Computed values

Q: What does r2SCAN give for tetragonal Fe₂Rh (P4/mmm)?
A: The m(Rh) is 1.04 μ_B.

Q: What does HSE06 give for monoclinic Cu₃(SeO₃)₂F₂ (C2/m)?
A: The highest Cu on-site moment magnitude within atom-centered spheres is 0.78 μ_B.

Task: estimate the r2SCAN+rVV10 result for orthorhombic Y₂AlSb (Amm2).
Answer: average QTAIM charge of Y 1.46 e, average QTAIM charge of Al -0.86 e and average QTAIM charge of Sb -2.07 e

Q: What does r2SCAN+U give for orthorhombic KLiPu₂O₄ (Cmcm)?
A: The E_VBM − E_VBM(opposite spin) is 2.89 eV and the absolute difference between majority- and minority-spin CBM energies is 0.91 eV.